r²SCAN ΔSCF on r²SCAN+rVV10 geometries gives an O atom (bonded to 2 Si of the surface; one of 2 alike) of reacted O2 (split into 2 × O (on Si)) on adsorbate-free (111) surface of CoSi2 with Si/Co/Si as its top three atomic layers (coverage 0.91 per nm²) (remark: not checked against measurements; other products may be lower) a work-function-corrected O 1s binding energy shift vs. O with 2 bonded H neighbours in H2O vapour (Φ of the adsorbate-free surface added) of -4.44 eV, an initial-state O 1s binding energy shift (vs. O bound to 2 H in gaseous H2O, work function of the adsorbate-free surface added) of 0.75 eV and an O 1s binding-energy shift due to final-state effects, relative to oxygen bonded to 2 hydrogen atoms in gaseous H2O, after adding the work function of the surface without adsorbates of -5.19 eV.
r²SCAN ΔSCF on HSE06 geometries gives an O atom (bonded to 1 H at 0.98 Å, 1 Ga at 1.84 Å and 1 Zn at 1.99 Å; bonded to the added H; 1.7 Å into the amorphous InGa3Zn2O8 from the interface) at a Ga vacancy with added 2 H (charge -1; 2.4 Å into the amorphous InGa3Zn2O8 from the interface) in a stack of a-Al2O3/a-InGa3Zn2O8 stack (remark: atoms' shifts narrowly missed their lab check; one small model of the interface; includes a wider rearrangement of the stack) an O 1s core-level shift with respect to the mean binding energy in the interior of a-InGa3Zn2O8 without the defect of 0.33 eV.
r²SCAN ΔSCF gives an O atom (neighbours Ga at 1.91 Å (which has 3 O), Zn at 2.02 Å (4 O), Zn at 2.07 Å (4 O), Zn at 2.08 Å (4 O); 2.74 Å from the defect) at an O vacancy (charge 0; the missing O was bonded to 2 Ga and 1 Zn; nearest metals Ga at 1.4 Å, Ga at 1.5 Å, Zn at 2.8 Å, In at 2.9 Å and In at 3.4 Å) in InGaZnO4 in the amorphous state (remark: not checked against measurements; a learned potential made the glass; includes a lasting rearrangement of the glass) an oxygen 1s core-level binding energy minus its mean value in the film without defects of -0.34 eV.
PBEsol ΔSCF on r²SCAN+rVV10 geometries gives an O atom (in Cl3MoO; bonded to Mo, and to 3 Co of the surface) of the adsorbed product of the step MoOCl4 → MoOCl3* + Cl* on clean Co(0001) surface (coverage 1.19 per nm²) (remark: not checked against measurements; the product may have lower forms) an O 1s binding energy shift relative to O bonded to Mo in gas-phase MoOCl4 (work function of the adsorbate-free surface added) of -3.39 eV.
HSE06 ΔSCF on r²SCAN geometries gives an O atom (neighbours In at 2.15 Å (which has 5 O), In at 2.17 Å (5 O), In at 2.25 Å (5 O), In at 2.37 Å (6 O); 3.68 Å from the defect) at an O vacancy holding one H (charge -1; as H on metal; the missing O was bonded to 3 In; nearest metals In at 2.1 Å, In at 2.4 Å, In at 2.5 Å, In at 3.2 Å and In at 3.6 Å) in In2O3 in the amorphous state (remark: not checked against measurements; a learned potential made the glass; it may ionize in a larger cell; metals trap two of the electrons, and in HSE06 such forms are almost never as stable as charge +1; includes a lasting rearrangement of the glass; without the cell's charged background, about 0.2 eV higher per unit of positive charge) an oxygen 1s core-level binding energy minus its mean value in the film without defects of -0.43 eV.
r²SCAN ΔSCF on r²SCAN+rVV10 geometries predicts that an O atom (in CO; bonded to C, and to Ta of the surface) of reacted CO (turned into CNO (with N from the slab, on Ta)) on clean cubic TaN(100) in a distorted geometry (coverage 0.65 per nm²) (remark: not checked against measurements; the thin slab distorts; the surface is metastable, as it has a lower form; includes a rearrangement of the slab; the slab is probably too thin, so it may be 0.4 eV off; other products may be lower) has an O 1s binding energy shift relative to O bonded to C in gas-phase CO (work function of the adsorbate-free surface added) of -5.66 eV, an initial-state contribution to the O 1s core-level shift relative to O bonded to C in gas-phase CO, with the work function of the adsorbate-free surface added of -1.54 eV and a screening term in ΔE_B(O 1s) relative to C-bound O in CO(g), with the adsorbate-free work function φ added to the Fermi-referenced E_B of -4.12 eV.
r²SCAN ΔSCF on HSE06 geometries gives an O atom (bonded to 2 Si at 1.62 to 1.63 Å with an angle of 145°; 2.6 Å from the defect's centre; 1.5 Å into the amorphous SiO2 from the interface) at an O vacancy with added F (charge +1; 1.8 Å into the amorphous SiO2 from the interface) in a stack of SiO2 on Si0.75Ge0.25(001) strained to Si (remark: atoms' shifts narrowly missed their lab check; one small model of the interface; the alloy is an ordered stand-in) an O 1s core-level shift relative to the same atom in the defect-free structure of 0.93 eV.
HSE06 ΔSCF on r²SCAN geometries gives an O atom (neighbours Ga at 1.92 Å (which has 4 O), Ga at 1.99 Å (5 O), Ga at 2.02 Å (5 O); 2.51 Å from the defect) at interstitial H (charge -1; as H on metal; nearest metals Ga at 1.7 Å, Ga at 1.8 Å, Ga at 2.6 Å, Ga at 3.2 Å and Ga at 3.4 Å) in Ga2O3 in the amorphous state (remark: not checked against measurements; a learned potential made the glass; usually not the lowest form at this charge; without the cell's charged background, about 0.2 eV higher per unit of positive charge) an oxygen 1s core-level binding energy minus its mean value in the film without defects of -1.44 eV.
r²SCAN ΔSCF predicts that a complex of tin replacing zinc and sulfur replacing oxygen in ZnO (charge +2, atom: O with 1 Sn at 2.01 Å and 3 Zn at 2.03 to 2.07 Å, 2.0 Å from the defect) (remark: such values missed their lab check) has a binding-energy shift of the O 1s photoemission peak from its position in the defect-free material of 1.32 eV, an initial-state contribution to the O 1s core-level shift relative to the perfect crystal of 1.41 eV and a screening contribution to the O 1s binding-energy shift with respect to the pristine crystal of -0.09 eV.
HSE06 ΔSCF on r²SCAN+rVV10 geometries predicts that an O atom (in ClMoO2; bonded to Mo; one of 2 alike) of the adsorbed product of the step O-H* + MoO2Cl2 → O-MoO2Cl* + HCl on GaAs(110) fully covered with Ga-OH and As-H groups (one OH per top Ga, one H per top As) (coverage 0.74 per nm²) (remark: not checked against measurements; the surface is metastable, as it has a lower form; the product may have lower forms; less sure, as electrons probably drifted into a level that the hole pulls down) has an O 1s binding energy shift relative to O bonded to Mo in gas-phase MoO2Cl2 of -2.62 eV.
r²SCAN ΔSCF predicts that an O atom (neighbours Zn at 1.83 Å (which has 4 O), Zn at 1.90 Å (4 O), Zn at 1.90 Å (4 O); 3.15 Å from the defect) at an O vacancy (charge 0; the missing O was bonded to 4 Zn; nearest metals Zn at 1.4 Å, Zn at 1.9 Å, Zn at 1.9 Å, Ga at 3.3 Å and Zn at 3.5 Å) in amorphous Ga-Zn oxide (Ga:Zn = 1:5) (remark: not checked against measurements; a learned potential made the glass) has an oxygen 1s core-level binding energy minus its mean value in the film without defects of -0.84 eV.
LAK ΔSCF on r²SCAN geometries predicts that an O atom (neighbours Zn at 1.88 Å (which has 4 O), Zn at 1.90 Å (4 O), Zn at 1.95 Å (4 O); 2.34 Å from the defect) at interstitial H (charge -1; as H on metal; nearest metals Ga at 1.6 Å, Zn at 2.0 Å, In at 2.7 Å, Zn at 3.0 Å and Zn at 3.3 Å) in amorphous InGaZnO_x (In/Ga/Zn molar ratio 4/2/3) (remark: not checked against measurements; a learned potential made the glass; usually not the lowest form at this charge; without the cell's charged background, about 0.2 eV higher per unit of positive charge) has an oxygen 1s core-level binding energy minus its mean value in the film without defects of -0.20 eV.
PBEsol ΔSCF on r²SCAN+rVV10 geometries predicts that an O atom (in H2HfO2; bonded to H and Hf) of the adsorbed product of the step O-H* + O-Hf(OH)3* → (O)2Hf(OH)2* + H2O (earlier: HfCl4 binds at O-H and loses Cl as HCl, then H2O replaces the grafted group's Cl with OH, releasing HCl (three times)) on hydroxylated (-111) surface of monoclinic HfO2 with 2.3 terminal and 2.3 bridging OH groups per nm² (coverage 0.76 per nm²) (remark: not checked against measurements; the product may have lower forms) has an O 1s binding energy shift relative to O bonded to 2 H in gas-phase H2O of -2.77 eV.
HSE06 ΔSCF on r²SCAN+rVV10 geometries predicts that an O atom (bonded to C and Ti; accepting an H bond from O; one of 3 alike) of intact adsorbed Ti(OMe)4 on amorphous Al2O3 with 7.2 OH groups/nm² (coverage 0.90 per nm²) (remark: not checked against measurements; one small patch, and a learned potential made the glass; the surface is metastable, as it has a lower form) has a core-level O 1s binding-energy shift (relative to O bonded to C and Ti in gaseous Ti(OMe)4) of 0.19 eV.
PBEsol ΔSCF on r²SCAN geometries predicts that a complex of interstitial hydrogen and interstitial hydrogen in α-quartz SiO2 (charge 0, atom: O with 2 Si at 1.60 to 1.62 Å, 2.2 Å from the defect) (remark: such values missed their lab check) has a binding-energy shift of the O 1s photoemission peak from its position in the defect-free material of -0.08 eV.
PBEsol ΔSCF on HSE06 geometries gives an O atom (bonded to 1 Si at 1.71 Å and 2 Hf at 2.08 to 2.12 Å; 2.0 Å from the defect's centre; 0.1 Å into the monoclinic HfO2 from the interface) at an O vacancy (charge -1; spin moment 1 μB; 0.2 Å into the monoclinic HfO2 from the interface) in a stack of m-phase HfO2(001) on an amorphous SiO2 layer (remark: atoms' shifts narrowly missed their lab check; one small model of the interface; the mean of any spin-split line) an O 1s core-level shift relative to the same atom in the defect-free structure of -0.71 eV.
RPBE ΔSCF on r²SCAN+rVV10 geometries gives an O atom (bonded to Ru, and to Ir of the surface; one of 3 alike) of intact adsorbed RuO4 on bare Ir(111) (coverage 0.98 per nm²) (remark: not checked against measurements; at best metastable, as a reacted form is lower) an O 1s binding energy shift relative to O bonded to Ru in gas-phase RuO4 (work function of the adsorbate-free surface added) of -4.60 eV.
r²SCAN ΔSCF on HSE06 geometries gives an O atom (bonded to 2 Si at 1.63 Å with an angle of 127°; 2.7 Å from the defect's centre; 2.9 Å into the amorphous SiO2 from the interface) at a Si dangling bond (backed by three Si, a model of the Pb1 centre) with added OH (charge 0; 0.5 Å into the amorphous SiO2 from the interface) in a stack of SiO2 layer on the (001) surface of silicon (remark: atoms' shifts narrowly missed their lab check; one small model of the interface) an O 1s core-level shift with respect to the mean binding energy in the interior of a-SiO2 without the defect of 0.04 eV.
r²SCAN ΔSCF on HSE06 geometries gives an O atom (bonded to 3 Zr at 2.06 to 2.12 Å; 4.9 Å from the defect's centre; 4.0 Å into the amorphous ZrO2 from the interface) at an O vacancy (charge 0; 0.3 Å into the amorphous Al2O3 from the interface) in a stack of a-ZrO2/a-Al2O3 stack (remark: atoms' shifts narrowly missed their lab check; one small model of the interface) an O 1s core-level shift relative to the same atom in the defect-free structure of 0.03 eV.
LAK ΔSCF on r²SCAN geometries predicts that an O atom (neighbours Zn at 2.01 Å (which has 4 O), In at 2.08 Å (5 O), In at 2.09 Å (5 O); 2.56 Å from the defect) at an O vacancy holding one H (charge +1; as H on metal; the missing O was bonded to 1 In and 2 Ga; nearest metals Ga at 1.8 Å, In at 2.0 Å, Ga at 2.7 Å, Zn at 3.2 Å and In at 3.3 Å) in amorphous InGaZnO_x (In/Ga/Zn molar ratio 2/1/1) (remark: not checked against measurements; a learned potential made the glass; without the cell's charged background, about 0.2 eV higher per unit of positive charge) has an oxygen 1s core-level binding energy minus its mean value in the film without defects of -0.02 eV.
PBEsol ΔSCF on r²SCAN geometries predicts that an O atom (bonded to 2 Zr at 2.05 to 2.10 Å and 1 Hf at 2.10 Å; 2.9 Å from the defect's centre; 3.6 Å into the orthorhombic Hf0.5Zr0.5O2 from the electrode's outer plane that the polarization points away from) at an O vacancy (1.3 Å outside the electrode's outer plane that the polarization points away from) in a stack of orthorhombic Hf0.5Zr0.5O2 between TiN(111) electrodes with 5.6 more O per nm² (remark: atoms' shifts narrowly missed their lab check; one small model of the interface; the oxide has a head-to-head domain wall) has an O 1s core-level shift relative to the same atom in the defect-free structure of -0.09 eV, an initial-state contribution to the O 1s core-level shift relative to the same atom without the defect of 0.06 eV and a core-hole screening contribution to the O 1s shift with respect to the same atom in the absence of the defect of -0.15 eV.
HSE06 ΔSCF on r²SCAN geometries predicts that an O atom (neighbours Zn at 1.96 Å (which has 5 O), Zn at 2.05 Å (4 O), In at 2.16 Å (6 O), In at 2.24 Å (5 O)) in amorphous InGaZnO_x (In/Ga/Zn molar ratio 5/1/6) (defect-free, quenched sample 1) (remark: not checked against measurements; a learned potential made the glass) has an oxygen 1s core-level binding energy minus its mean value in the film without defects of -0.19 eV.
RPBE ΔSCF on r²SCAN+rVV10 geometries gives an O atom (bonded to Ru, and to 3 Mo of the surface; one of 3 alike) of intact adsorbed RuO4 on Mo(110), with half a layer of O in threefold hollows (2×1) (coverage 0.89 per nm²) (remark: not checked against measurements; partly dissociated, with a bond stretched by over 18%; at best metastable, as a reacted form is lower; a bond of the surface opens) an O 1s binding energy shift relative to O bonded to Ru in gas-phase RuO4 (work function of the adsorbate-free surface added) of -3.60 eV.
r²SCAN ΔSCF on HSE06 geometries gives an O atom (bonded to 2 Si at 1.61 to 1.67 Å with an angle of 148°; 1.2 Å into the amorphous SiO2 from the interface at the N face (000-1) of Al0.25Ga0.75N) in a stack of SiO2/Al0.25Ga0.75N structure with polar interfaces (remark: atoms' shifts narrowly missed their lab check; one small model of the interface) an E_B − ⟨E_B⟩ for O 1s (average taken inside the amorphous SiO2) of -0.14 eV.
HSE06 ΔSCF on r²SCAN geometries gives phosphorus replacing silicon in Si2N2O (Cmc21, orthorhombic) (charge -1, atom: O with 1 P at 1.61 Å and 1 Si at 1.65 Å, 1.6 Å from the defect) (remark: such values missed their lab check) a binding-energy shift of the O 1s photoemission peak from its position in the defect-free material of -0.57 eV.
r²SCAN ΔSCF gives an O atom (of a hydroxyl; neighbours Ga at 1.87 Å (which has 4 O), In at 2.07 Å (6 O); H at 1.019 Å; 1.02 Å from the defect) at interstitial H (charge +1; as a hydroxyl; nearest metals Ga at 2.4 Å, In at 2.6 Å, In at 2.9 Å, In at 2.9 Å and In at 3.1 Å) in amorphous InGaZnO_x (In/Ga/Zn molar ratio 3/2/1) (remark: a learned potential made the glass; includes a lasting rearrangement of the glass; without the cell's charged background, about 0.2 eV higher per unit of positive charge) an oxygen 1s core-level binding energy minus its mean value in the film without defects of 1.50 eV.
r²SCAN ΔSCF gives an O atom (neighbours Ga at 1.84 Å (which has 4 O), Zn at 1.92 Å (4 O), In at 2.20 Å (6 O)) in amorphous InGaZnO_x (In/Ga/Zn molar ratio 2/2/1) (defect-free, quenched sample 7) (remark: not checked against measurements; a learned potential made the glass) an oxygen 1s core-level binding energy minus its mean value in the film without defects of -0.29 eV.
PBEsol ΔSCF on HSE06 geometries gives an O atom (bonded to 1 Si at 1.63 Å, 1 Al at 2.03 Å and 1 Ga at 2.03 Å; bonded to the added Si; 0.9 Å into the amorphous InGaZnO4 from the interface) at Si on Ga's site with added H (charge +2; 2.2 Å into the amorphous InGaZnO4 from the interface) in a stack of a-Al2O3/a-InGaZnO4 stack (remark: atoms' shifts narrowly missed their lab check; one small model of the interface; includes a wider rearrangement of the stack) an O 1s core-level shift relative to the same atom in the defect-free structure of 1.56 eV, an initial-state contribution to the O 1s core-level shift relative to the same atom without the defect of 1.20 eV and a core-hole screening contribution to the O 1s shift with respect to the same atom in the absence of the defect of 0.36 eV.
HSE06 ΔSCF on r²SCAN geometries gives an O atom (neighbours In at 2.03 Å (which has 5 O), In at 2.04 Å (4 O), In at 2.15 Å (6 O); 2.81 Å from the defect) at an O vacancy holding one H (charge -1; as H on metal; the missing O was bonded to 3 In and 1 Ga; nearest metals Ga at 1.7 Å, In at 2.4 Å, In at 2.6 Å, In at 2.9 Å and In at 3.4 Å) in amorphous InGaZnO_x (In/Ga/Zn molar ratio 3/1/1) (remark: not checked against measurements; a learned potential made the glass; it may ionize in a larger cell; metals trap two of the electrons, and in HSE06 such forms are almost never as stable as charge +1; includes a lasting rearrangement of the glass; without the cell's charged background, about 0.2 eV higher per unit of positive charge) an oxygen 1s core-level binding energy minus its mean value in the film without defects of -1.15 eV.
r²SCAN ΔSCF gives nitrogen replacing oxygen in zircon-type ZrSiO4 (charge -1, atom: O with 1 Si at 1.64 Å and 2 Zr at 2.08 to 2.32 Å, 2.5 Å from the defect) (remark: such values missed their lab check) a binding-energy shift of the O 1s photoemission peak from its position in the defect-free material of -0.63 eV, an initial-state contribution to the O 1s core-level shift relative to the perfect crystal of -0.53 eV and a screening contribution to the O 1s binding-energy shift with respect to the pristine crystal of -0.10 eV.
LAK ΔSCF on r²SCAN geometries gives an O atom (of a hydroxyl; neighbours Ga at 1.92 Å (which has 5 O), Ga at 2.02 Å (4 O); H at 0.969 Å; 0.97 Å from the defect) at interstitial H (charge -1; as a hydroxyl; nearest metals Ga at 2.4 Å, Ga at 2.5 Å, Ga at 2.9 Å, In at 3.1 Å and Ga at 3.3 Å) in amorphous InGaZnO_x (In/Ga/Zn molar ratio 1/4/1) (remark: a learned potential made the glass; metals trap two of the electrons, and in HSE06 such forms are almost never as stable as charge +1; without the cell's charged background, about 0.2 eV higher per unit of positive charge) an oxygen 1s core-level binding energy minus its mean value in the film without defects of 0.61 eV.
LAK ΔSCF on r²SCAN geometries gives an O atom (neighbours In at 2.12 Å (which has 5 O), In at 2.15 Å (6 O), In at 2.39 Å (6 O), In at 2.40 Å (6 O)) in amorphous In-Zn-O with In:Zn = 2:1 (defect-free, quenched sample 2) (remark: not checked against measurements; a learned potential made the glass) an oxygen 1s core-level binding energy minus its mean value in the film without defects of 0.39 eV.